{"formula": "HfGeTe", "case": "(100)-oriented film, about 10 Å thick, with silicon in place of the outermost germanium", "xc": "GGA-PBEsol", "mean distance to the nearest neighbour [Å]": 2.778, "height between the outermost atoms [Å]": 8.003, "distance from a replaced site to the nearest atom of the rest of the film [Å]": 2.615}
{"formula": "Zr2HfAl4C6", "sg": "R-3m, #166", "case": "(0001) surface, 16.3 Å thick film", "xc": "HSE", "calculated band gap [eV]": 0.00}
{"formula": "Zn2TlCsSb2", "sg": "P-3m1, #164", "xc": "r²SCAN", "hole mass (harmonic mean over directions) [m_e]": 0.386}
{"formula": "Al2GaTe3", "sg": "C2/m, #12", "case": "Cd incorporated on the Al sublattice (next to 1 Al and 3 Te), sublattice concentration 1/12", "xc": "r2SCAN+D3(BJ)", "substitution energy [eV]": 0.76}